Calculated properties

amorphous InGaZnO4 with 6.9 OH groups/nm², Zn atom (in HOZn; bonded to O, and to 3 O of the surface) of the adsorbed product of the step O-ZnEt* + H2O → O-Zn(OH)* + C2H6 (earlier: ZnEt2 binds at O-H and loses Et as C2H6), coverage 0.86 per nm²
functional: r2SCAN ΔSCF on r2SCAN+rVV10 geometries
remark: not checked against measurements; one small patch, and a learned potential made the glass; the surface is metastable, as it has a lower form; the product may have lower forms
core-level Zn 2p3/2 binding-energy shift (relative to Zn bonded to 2 C in gaseous ZnEt2): -1.59 eV
initial-state part of the Zn 2p3/2 shift (relative to Zn bonded to 2 C in gaseous ZnEt2): -1.00 eV
final-state (screening) part of the Zn 2p3/2 shift (relative to Zn bonded to 2 C in gaseous ZnEt2): -0.59 eV